gas-phase reaction BCl3(PMe3) → BCl3 + PMe3 | PBE0-D3(BJ) | B-L bond length in the reactant (L = leaving ligand, bound through P): 1.958 Å | total Wiberg-Mayer bond index to the leaving ligand: 0.86 | reciprocal of the compliance constant of the bond that breaks: 202 N/m | QTAIM charge of the leaving ligand in the reactant: 0.33 e | electronic dissociation energy to frozen fragments: 281 kJ/mol
gas-phase reaction BMe3(PMe3) → BMe3 + PMe3 | PBE0-D3(BJ) | B-L bond length in the reactant (L = leaving ligand, bound through P): 1.961 Å | total Wiberg-Mayer bond index to the leaving ligand: 0.84 | reciprocal of the compliance constant of the bond that breaks: 147 N/m | QTAIM charge of the leaving ligand in the reactant: 0.15 e | electronic dissociation energy to frozen fragments: 183 kJ/mol
gas-phase reaction BF3(PMe3) → BF3 + PMe3 | PBE0-D3(BJ) | B-L bond length in the reactant (L = leaving ligand, bound through P): 2.059 Å | total Wiberg-Mayer bond index to the leaving ligand: 0.72 | reciprocal of the compliance constant of the bond that breaks: 108 N/m | QTAIM charge of the leaving ligand in the reactant: 0.26 e | electronic dissociation energy to frozen fragments: 212 kJ/mol